First-principles data

ZnInAsS (R3m, #160) / DFT (PBEsol) (remark: without LO-TO splitting) / highest zone-center phonon: 276 cm-1
CdSiO3 (P2_1/c, #14), +2% uniaxial strain along [010] / r2SCAN meta-GGA (remark: without LO-TO splitting) / highest zone-center phonon: 1106 cm-1
FeIrNiAl (Pmmm, #47) / PET-OMat-S (machine-learned potential) (remark: without LO-TO splitting) / highest zone-center phonon: 341 cm-1
Zr4TaN4 (I4/m, #87) / PET-OMAD-S (machine-learned potential) (remark: without LO-TO splitting) / highest zone-center phonon: 568 cm-1
Ag6CdAl (P4/mmm, #123) / DFT (PBEsol) (remark: without LO-TO splitting) / highest zone-center phonon: 210 cm-1
Lu (P6_3/mmc, #194), -1.5% uniaxial strain along [11-20] / vdW-DF2 (remark: without LO-TO splitting) / highest zone-center phonon: 115 cm-1
SrAu2GeTe4 (I222, #23) / SevenNet-l3i5 (machine-learned potential) (remark: doubtful: it relaxed to a cell whose proportions differ from the given one's by over 8%; without LO-TO splitting) / highest zone-center phonon: 186 cm-1
CaMn3SiGe3O12 (R-3, #148) / DFT (PBEsol) (remark: not the ground state; without LO-TO splitting) / highest zone-center phonon: 725 cm-1
Pt3Ni2Al (Cmmm, #65) / SevenNet-0 (machine-learned potential) (remark: without LO-TO splitting) / highest zone-center phonon: 328 cm-1
Li2PbGeSe4 (I-42m, #121) / DFT (PBEsol) (remark: without LO-TO splitting) / highest zone-center phonon: 370 cm-1
RhCo4NiGa2 (R-3m) / SevenNet-l3i5 (machine-learned potential) (remark: without LO-TO splitting) / highest zone-center phonon: 248 cm-1
Fe2PtNi9 (P4/mmm) / MACE-MPA-0 (machine-learned potential) (remark: without LO-TO splitting) / highest zone-center phonon: 257 cm-1